With r²SCAN, we obtain for SrPbCl4 (R-3m) (1 + 1 superlattice) a m_e* of 0.76 m_0. With GGA-PBEsol, we obtain for monoclinic MgHgZn2Te2Se2 (C2) a m_e* of 0.08 m_0. With r²SCAN, we obtain for cubic KSrIrH6 (F-43m) a m_e* of 0.60 m_0. Calculations on RbCu3Se2 (P-3m1) with HLE17 yield a m_e* of 0.58 m_0. With rVV10, we obtain for SrS2O6 (R3) (remark: doubtful) a m_e* of 1.99 m_0. Calculations on tetragonal Cs2SnCl5I (I4mm) with HSE yield a m_e* of 0.55 m_0. Calculations on Mg2Cd3ZnTe6 (C222) with GLLB-SC yield a m_e* of 0.14 m_0. Calculations on cubic K2CaZnF6 (Fm-3m) with BEEF-vdW yield a m_e* of 0.57 m_0.